rev-vdW-DF2 gives O adatom on clean Rh(111) (areal density of adsorbates: 1.01 nm⁻²) a shortest bond length between an O atom of the adsorbate and an Rh atom of the surface of 1.98 Å.